DFT results

We ran DFT (PBE) on AlCu [R-3m] and found that its mean density of states in a window of roughly ±0.2 eV centred on EF is 0.351 states/eV per atom.
When CoFe3B2 [Fmm2] is calculated with optB86b-vdW, the mean density of states in a window of roughly ±0.2 eV centred on EF is 0.742 states/eV per atom, the spin polarization ratio near the Fermi energy is -13.57 % and the largest atomic spin magnetic moment is 1.903 μB.